Computed values

FeCoPt in #62 was studied in PBEsol+DMFT, where its maximum PM-phase persistent d-shell moment equals 2.219 Bohr magnetons and its largest instantaneous d-shell moment m_inst equals 2.613 Bohr magnetons.
MnPd₄Au in #2 was studied in PBEsol+DMFT, where its maximum PM-phase persistent d-shell moment equals 4.089 Bohr magnetons and its largest instantaneous d-shell moment m_inst equals 4.167 Bohr magnetons.
Co6Sn5Al in Cmmm (+1.2% biaxial strain in the (010) plane) was studied in PBEsol+DMFT, where its maximum PM-phase persistent d-shell moment equals 0.393 Bohr magnetons, its largest instantaneous d-shell moment m_inst equals 1.367 Bohr magnetons and its mass enhancement m*/m equals 1.710.
Within PBEsol+DMFT, Zr₂Ni₄GaSb in #164 (uniaxially strained by -1% along [11̄00]) is found to have a maximum PM-phase persistent d-shell moment of 0.060 Bohr magnetons, a largest instantaneous d-shell moment m_inst of 1.029 Bohr magnetons and a mass enhancement m*/m of 1.185.
HfCrRuAl in #216 (under biaxial strain of +0.8% in the (111) plane) was studied in PBEsol+DMFT, where its maximum PM-phase persistent d-shell moment equals 3.108 Bohr magnetons and its largest instantaneous d-shell moment m_inst equals 3.398 Bohr magnetons.
TiNbS₄ in #12 was studied in PBEsol+DMFT, where its maximum PM-phase persistent d-shell moment equals 0.097 Bohr magnetons, its largest instantaneous d-shell moment m_inst equals 1.676 Bohr magnetons and its mass enhancement m*/m equals 1.131.
Within PBEsol+DMFT, NbSi₂O₆ in #162 is found to have a maximum PM-phase persistent d-shell moment of 0.936 Bohr magnetons and a largest instantaneous d-shell moment m_inst of 1.474 Bohr magnetons.
Within PBEsol+DMFT, TaRu3 in Pm-3m (on the lattice of VRu3) is found to have a maximum PM-phase persistent d-shell moment of 0.122 Bohr magnetons, a largest instantaneous d-shell moment m_inst of 1.527 Bohr magnetons and a mass enhancement m*/m of 1.167.
PtNi₂Si₄ in #166 was studied in PBEsol+DMFT, where its maximum PM-phase persistent d-shell moment equals 0.000 Bohr magnetons, its largest instantaneous d-shell moment m_inst equals 0.971 Bohr magnetons and its mass enhancement m*/m equals 1.043.
Within PBEsol+DMFT, half-Heusler TiPtGe in F-43m (+0.75% uniaxial strain along [110]) is found to have a maximum PM-phase persistent d-shell moment of 0.042 Bohr magnetons and a largest instantaneous d-shell moment m_inst of 1.573 Bohr magnetons.
Within PBEsol+DMFT, TiCo₄Pt₃ in #139 (9 GPa) is found to have a maximum PM-phase persistent d-shell moment of 0.692 Bohr magnetons, a largest instantaneous d-shell moment m_inst of 1.596 Bohr magnetons and a mass enhancement m*/m of 1.962.
Within PBEsol+DMFT, FeAu₃Cu in #15 is found to have a maximum PM-phase persistent d-shell moment of 2.680 Bohr magnetons and a largest instantaneous d-shell moment m_inst of 2.810 Bohr magnetons.
Co₃NiCu₂ in #99 (under biaxial strain of -0.5% in the (001) plane) was studied in PBEsol+DMFT, where its maximum PM-phase persistent d-shell moment equals 1.028 Bohr magnetons, its largest instantaneous d-shell moment m_inst equals 1.645 Bohr magnetons and its mass enhancement m*/m equals 2.402.
BaMg2LaFe in P4/mmm (+2% biaxial strain in the (001) plane, other dimensions held) was studied in PBEsol+DMFT, where its maximum PM-phase persistent d-shell moment equals 0.591 Bohr magnetons, its largest instantaneous d-shell moment m_inst equals 1.795 Bohr magnetons and its mass enhancement m*/m equals 1.336.
Within PBEsol+DMFT, Mo₂O₃ in #167 (uniaxially strained by +2% along [112̄0]) is found to have a maximum PM-phase persistent d-shell moment of 0.041 Bohr magnetons, a largest instantaneous d-shell moment m_inst of 1.631 Bohr magnetons and a mass enhancement m*/m of 1.149.
Within PBEsol+DMFT, Hf₂VW₃ in #123 is found to have a maximum PM-phase persistent d-shell moment of 0.222 Bohr magnetons, a largest instantaneous d-shell moment m_inst of 1.777 Bohr magnetons and a mass enhancement m*/m of 1.043.
Within PBEsol+DMFT, MnPd6In in Cmmm is found to have a maximum PM-phase persistent d-shell moment of 4.149 Bohr magnetons and a largest instantaneous d-shell moment m_inst of 4.224 Bohr magnetons.
Within PBEsol+DMFT, RuAlO₃ in #148 is found to have a maximum PM-phase persistent d-shell moment of 0.581 Bohr magnetons, a largest instantaneous d-shell moment m_inst of 1.385 Bohr magnetons and a mass enhancement m*/m of 1.818.
Within PBEsol+DMFT, Ni₈As₂P in #12 (under biaxial strain of -0.8% in the (001) plane) is found to have a maximum PM-phase persistent d-shell moment of 0.060 Bohr magnetons, a largest instantaneous d-shell moment m_inst of 0.989 Bohr magnetons and a mass enhancement m*/m of 1.377.
NbPtSe₂Te₂ in #164 was studied in PBEsol+DMFT, where its maximum PM-phase persistent d-shell moment equals 0.256 Bohr magnetons, its largest instantaneous d-shell moment m_inst equals 1.776 Bohr magnetons and its mass enhancement m*/m equals 1.153.
Within PBEsol+DMFT, VCo₂ in #71 (lattice parameters set to VPt₂ values) is found to have a maximum PM-phase persistent d-shell moment of 0.845 Bohr magnetons, a largest instantaneous d-shell moment m_inst of 2.101 Bohr magnetons and a mass enhancement m*/m of 2.457.
Within PBEsol+DMFT, V₈CrFe₃ in #12 (lattice parameters set to V₈CrW₃ values) is found to have a maximum PM-phase persistent d-shell moment of 0.813 Bohr magnetons, a largest instantaneous d-shell moment m_inst of 2.146 Bohr magnetons and a mass enhancement m*/m of 1.639.
Within PBEsol+DMFT, K₂NiCoH₆ in #164 is found to have a maximum PM-phase persistent d-shell moment of 0.662 Bohr magnetons and a largest instantaneous d-shell moment m_inst of 1.219 Bohr magnetons.
CaCrRh2 in P4/mmm (at 6 GPa) was studied in PBEsol+DMFT, where its maximum PM-phase persistent d-shell moment equals 2.218 Bohr magnetons and its largest instantaneous d-shell moment m_inst equals 2.854 Bohr magnetons.